Computed values

formula  symmetry  case  functional  theoretical smallest valence-to-conduction band gap at the same k-point [eV]
Li2TaVO6  R3  at the lattice parameters of Li2TaNbO6  PBEsol  2.479
Be2C  Fm-3m  +2.4% biaxial strain in the (110) plane  GW (G0W0 from LDA)  4.876